Computed values

| formula | space group | system | theory | remark | surface energy per unit area [J m-2] |
|---|---|---|---|---|---|
| As4Se3 | Pnma | (102) surface | r²SCAN+rVV10 | - | 0.2 |
| CaSb2Te4 | R-3m | (0001) surface | r²SCAN+rVV10 | - | 0.1 |
| tetragonal Cr<sub>3</sub>GeN | P-42<sub>1</sub>m | (0 0 1)-oriented surface | GGA-PBEsol | - | 1.9 |
| ZrTe | P-6m2 | (11-20) surface | r2SCAN meta-GGA | - | 1.1 |
| orthorhombic La<sub>11</sub>BiGa<sub>20</sub>O<sub>48</sub> | F222 | (0 1 0)-oriented surface | r2SCAN meta-GGA | - | 1.3 |
| monoclinic Sc<sub>2</sub>Tc<sub>3</sub>Si<sub>4</sub> | P2<sub>1</sub>/c | (1 0 0)-oriented surface | r2SCAN meta-GGA | - | 1.9 |
| orthorhombic Y<sub>3</sub>PtGe<sub>2</sub> | Pnma | (0 0 1)-oriented surface | r2SCAN meta-GGA | - | 1.2 |
| Zr27PTe26 | P-6m2 | (11-20) surface | r2SCAN meta-GGA | - | 1.1 |
| monoclinic Ag<sub>16</sub>Cd<sub>8</sub>Si<sub>7</sub>CS<sub>32</sub> | Cm | (0 0 1)-oriented surface | r2SCAN meta-GGA | may be polar | 0.5 |
| TiZnAl2 | P4/mmm | (111) surface | r²SCAN+rVV10 | - | 1.8 |
| CaCu9Si2 | I41/amd | (321) surface | r2SCAN meta-GGA | - | 1.5 |
| rhombohedral GaAlO<sub>3</sub> | R32 | (10-14)-oriented surface | r²SCAN+rVV10 | - | 1.9 |
| cubic Sc<sub>2</sub>RhGa | Fm-3m | (3 1 1)-oriented surface | r²SCAN+rVV10 | - | 1.7 |
| Gd3LuTa12O36 | Cm | (010) surface | r2SCAN meta-GGA | - | 1.2 |
| monoclinic Al<sub>2</sub>Ge<sub>2</sub>O<sub>7</sub> | C2/c | (1 1 1)-oriented surface | r2SCAN meta-GGA | - | 1.4 |
| Tl8Ti8W7TeO40F8 | C2 | (100) surface | r2SCAN meta-GGA | - | 0.7 |
| orthorhombic Ba<sub>4</sub>Sn<sub>3</sub>O<sub>10</sub> | Cmce | (1 0 0)-oriented surface | r2SCAN meta-GGA | - | 0.8 |
| Li4PdSn | P3m1 | (0001) surface | r2SCAN meta-GGA | - | 0.6 |
| Ba15MgO4F24 | Cm | (20-3) surface | r2SCAN meta-GGA | - | 0.4 |
| phoenicochroite (lead chromate oxide) | - | (1 1 0)-oriented surface, nonmagnetic calculation | r2SCAN meta-GGA | - | 0.3 |
| orthorhombic MoGa<sub>2</sub> | Fddd | (0 0 1)-oriented surface | r2SCAN meta-GGA | - | 1.6 |
| Cu6Al5 | Cmm2 | (132) surface | r2SCAN meta-GGA | - | 1.3 |
| CdIn2SiN4 | I-42m | (102) surface | r2SCAN meta-GGA | - | 1.8 |
| Sm3Au3Sb4 | I-43d | (100) surface | r²SCAN+rVV10 | - | 1.3 |